Simulation summary

According to r²SCAN, Tc$_\text{Si}$ in zincblende GeSi (an ordered alloy, charge -1) (remark: such values missed their lab check; one k-point can split like atoms by about 0.3 eV; the frozen core may make Si's shifts 10 to 20% too large) has an initial-state Si 2p binding-energy shift from the perfect crystal (mean over 12 atoms 3.9 Å from the defect's centre) of -0.33 eV.
At the r²SCAN level, Sn on Hf's site in HfSiO4 in I41/amd (charge 0) (remark: such values missed their lab check; the frozen core may make Si's shifts 10 to 20% too large) shows an initial-state Si 2p binding-energy shift from the perfect crystal (mean over 2 atoms 3.0 Å from the defect's centre) of -0.03 eV and an initial-state Si 2p binding-energy shift from the perfect crystal (mean over 4 atoms 3.6 Å from the defect's centre) of 0.08 eV.
At the r²SCAN level, F on O's site in Si2N2O in Cmc21 (charge +1) (remark: such values missed their lab check; the frozen core may make Si's shifts 10 to 20% too large) shows an initial-state Si 2p binding-energy shift from the perfect crystal (mean over 2 atoms 1.8 Å from the defect's centre) of 1.52 eV, an initial-state Si 2p binding-energy shift from the perfect crystal (mean over 2 atoms 3.4 Å from the defect's centre) of 0.69 eV and an initial-state Si 2p binding-energy shift from the perfect crystal (one atom 3.7 Å from the defect's centre) of 0.68 eV.
According to r²SCAN, Ru$_\text{Si}$ in c-elemental silicon (charge 0) (remark: such values missed their lab check; one k-point can split like atoms by about 0.3 eV; the frozen core may make Si's shifts 10 to 20% too large) has an initial-state Si 2p binding-energy shift from the perfect crystal (mean over 4 atoms 2.3 Å from the defect's centre) of -0.15 eV, an initial-state Si 2p binding-energy shift from the perfect crystal (mean over 11 atoms 3.8 Å from the defect's centre) of -0.03 eV and an initial-state Si 2p binding-energy shift from the perfect crystal (mean over 4 atoms 4.5 Å from the defect's centre) of -0.04 eV.
According to r²SCAN, Ge$_\text{Si}$ in 4H-carborundum (4H polytype, charge 0, on the Si site with 4 C at 1.89 to 1.90 Å) (remark: such values missed their lab check; the frozen core may make Si's shifts 10 to 20% too large) has an initial-state Si 2p binding-energy shift from the perfect crystal (mean over 11 atoms 3.1 Å from the defect's centre) of -0.03 eV.
At the r²SCAN level, Sc$_\text{Si}$ in α-quartz silicon(IV) oxide (charge -1) (remark: such values missed their lab check; the frozen core may make Si's shifts 10 to 20% too large) shows an initial-state Si 2p binding-energy shift from the perfect crystal (mean over 4 atoms 3.2 Å from the defect's centre) of -1.41 eV.